Calculated properties

MgLaRhGe2 (I-4m2, tetragonal); PET-OMat-S (machine-learned potential) (remark: without LO-TO splitting); highest Γ-point phonon frequency: 295 1/cm
IrInO4 (P2/c, monoclinic); DFT (PBEsol) (remark: without LO-TO splitting); highest Γ-point phonon frequency: 735 1/cm
FeIr8 (I4/mmm, tetragonal); DFT (PBEsol) (remark: without LO-TO splitting); highest Γ-point phonon frequency: 216 1/cm
tetratantalum hafnium pentacarbide (I4/mmm, tetragonal); PET-OMat-S (machine-learned potential) (remark: without LO-TO splitting); highest Γ-point phonon frequency: 625 1/cm
Hf4CuZn (P4/mcc, tetragonal); PET-OMat-S (machine-learned potential) (remark: without LO-TO splitting); highest Γ-point phonon frequency: 284 1/cm
MnCr2TeO8 (Cmmm, orthorhombic); MACE-MPA-0 (machine-learned potential) (remark: not the ground state; without LO-TO splitting); highest Γ-point phonon frequency: 700 1/cm
Ca2LaN2 (R-3m); DFT (PBEsol) (remark: without LO-TO splitting); highest Γ-point phonon frequency: 474 1/cm
Mo2Ru5 (R-3m, rhombohedral); DFT (PBEsol) (remark: without LO-TO splitting); highest Γ-point phonon frequency: 233 1/cm